DFT results

| Crystal | Space group | Case | Theory | Remark | 900 K Seebeck coefficient when doped to 1e+18 carriers per cubic centimeter [μV/K] | 900 K Seebeck coefficient when doped to 1e+19 carriers per cubic centimeter [μV/K] | 900 K Seebeck coefficient when doped to 1e+20 carriers per cubic centimeter [μV/K] | 900 K Seebeck coefficient when doped to 1e+21 carriers per cubic centimeter [μV/K] |
|---|---|---|---|---|---|---|---|---|
| Sb2AsSe2 | C2/m, no. 12 | electron carriers | r²SCAN + SOC | The undoped crystal's own electrons and holes change the coefficient by 10 μV/K or more up to 10¹⁸ per cm³ at 300 K, up to 10¹⁹ at 600 K and up to 10²⁰ at 900 K, and the second set's often at heavier doping and lower temperature too. Those values hang on the gap, and on giving electrons and holes the same relaxation time. r2SCAN usually makes a gap too narrow. HSE06 gives these bands a gap of 0.29 eV | -84 | -118 | -164 | -74 |
| Nb9O21(PO4) | I-4 | holes | HSE06 + SOC | - | 773 | 575 | 377 | 187 |